When an O atom (in O2; bonded to O, and to Si of the surface) of reacted O3 (split into O (on Si) and O2 (on N and Si)) on clean β-Si₃N₄(0001) surface (coverage 0.67 per nm²) is calculated with PBEsol ΔSCF on r²SCAN+rVV10 geometries (remark: not checked against measurements; the surface is metastable, as it has a lower form; other products may be lower; less sure, as electrons probably drifted into a level that the hole pulls down), the core-level O 1s binding-energy shift (relative to O bonded to 2 O in gaseous O3) is -10.67 eV.